DFT results

[r²SCAN+SOC] pyrochlore yttrium dititanate (Fd-3m), n-type carriers: absolute Seebeck coefficient S(T = 900 K) at doping level N = 1e+18 cm⁻³ = -825 μV K⁻¹, absolute Seebeck coefficient S(T = 900 K) at doping level N = 1e+19 cm⁻³ = -627 μV K⁻¹, absolute Seebeck coefficient S(T = 900 K) at doping level N = 1e+20 cm⁻³ = -430 μV K⁻¹, absolute Seebeck coefficient S(T = 900 K) at doping level N = 1e+21 cm⁻³ = -245 μV K⁻¹
[r²SCAN+SOC] silver molybdate (Fd-3m), positive charge carriers (holes): absolute Seebeck coefficient S(T = 900 K) at doping level N = 1e+18 cm⁻³ = 867 μV K⁻¹, absolute Seebeck coefficient S(T = 900 K) at doping level N = 1e+19 cm⁻³ = 668 μV K⁻¹, absolute Seebeck coefficient S(T = 900 K) at doping level N = 1e+20 cm⁻³ = 470 μV K⁻¹, absolute Seebeck coefficient S(T = 900 K) at doping level N = 1e+21 cm⁻³ = 276 μV K⁻¹
[r²SCAN+SOC] Ba4HfO6 (R-3c), positive charge carriers (holes): absolute Seebeck coefficient S(T = 900 K) at doping level N = 1e+18 cm⁻³ = 768 μV K⁻¹, absolute Seebeck coefficient S(T = 900 K) at doping level N = 1e+19 cm⁻³ = 570 μV K⁻¹, absolute Seebeck coefficient S(T = 900 K) at doping level N = 1e+20 cm⁻³ = 374 μV K⁻¹, absolute Seebeck coefficient S(T = 900 K) at doping level N = 1e+21 cm⁻³ = 191 μV K⁻¹
[r²SCAN+SOC] Na5MoO4N (Cmcm), n-type carriers: absolute Seebeck coefficient S(T = 900 K) at doping level N = 1e+18 cm⁻³ = -768 μV K⁻¹, absolute Seebeck coefficient S(T = 900 K) at doping level N = 1e+19 cm⁻³ = -569 μV K⁻¹, absolute Seebeck coefficient S(T = 900 K) at doping level N = 1e+20 cm⁻³ = -370 μV K⁻¹, absolute Seebeck coefficient S(T = 900 K) at doping level N = 1e+21 cm⁻³ = -170 μV K⁻¹
[r²SCAN+SOC] Bi4In2S9 (P-3c1), holes (remark: The undoped crystal's own electrons and holes change the coefficient by 10 μV/K or more up to 10¹⁸ per cm³ at 600 K and up to 10¹⁹ at 900 K, and the second set's often at heavier doping and lower temperature too. Those values hang on the gap, and on giving electrons and holes the same relaxation time. r2SCAN usually makes a gap too narrow. HSE06 gives these bands a gap of 0.86 eV): absolute Seebeck coefficient S(T = 900 K) at doping level N = 1e+18 cm⁻³ = 56 μV K⁻¹, absolute Seebeck coefficient S(T = 900 K) at doping level N = 1e+19 cm⁻³ = 370 μV K⁻¹, absolute Seebeck coefficient S(T = 900 K) at doping level N = 1e+20 cm⁻³ = 214 μV K⁻¹, absolute Seebeck coefficient S(T = 900 K) at doping level N = 1e+21 cm⁻³ = 72 μV K⁻¹
[HSE06+SOC] potassium periodate (I41/a), positive charge carriers (holes) (remark: The holes are so heavy that they may hop rather than move in bands, which the calculation assumes): absolute Seebeck coefficient S(T = 900 K) at doping level N = 1e+18 cm⁻³ = 938 μV K⁻¹, absolute Seebeck coefficient S(T = 900 K) at doping level N = 1e+19 cm⁻³ = 740 μV K⁻¹, absolute Seebeck coefficient S(T = 900 K) at doping level N = 1e+20 cm⁻³ = 541 μV K⁻¹, absolute Seebeck coefficient S(T = 900 K) at doping level N = 1e+21 cm⁻³ = 343 μV K⁻¹
[HSE06] pyrochlore terbium titanate, n-type carriers: absolute Seebeck coefficient S(T = 900 K) at doping level N = 1e+18 cm⁻³ = -794 μV K⁻¹, absolute Seebeck coefficient S(T = 900 K) at doping level N = 1e+19 cm⁻³ = -596 μV K⁻¹, absolute Seebeck coefficient S(T = 900 K) at doping level N = 1e+20 cm⁻³ = -400 μV K⁻¹, absolute Seebeck coefficient S(T = 900 K) at doping level N = 1e+21 cm⁻³ = -223 μV K⁻¹
[r²SCAN+SOC] rock-salt GeSe (Fm-3m), electrons (remark: The undoped crystal's own electrons and holes change the coefficient by 10 μV/K or more up to 10¹⁹ per cm³ at 300 K, up to 10¹⁹ at 600 K and up to 10²⁰ at 900 K, and the second set's often at heavier doping and lower temperature too. Those values, of which some even have their sign reversed, hang on the gap, and on giving electrons and holes the same relaxation time. r2SCAN usually makes a gap too narrow. HSE06 gives these bands a gap of 0.14 eV): absolute Seebeck coefficient S(T = 900 K) at doping level N = 1e+18 cm⁻³ = 23 μV K⁻¹, absolute Seebeck coefficient S(T = 900 K) at doping level N = 1e+19 cm⁻³ = -30 μV K⁻¹, absolute Seebeck coefficient S(T = 900 K) at doping level N = 1e+20 cm⁻³ = -239 μV K⁻¹, absolute Seebeck coefficient S(T = 900 K) at doping level N = 1e+21 cm⁻³ = -168 μV K⁻¹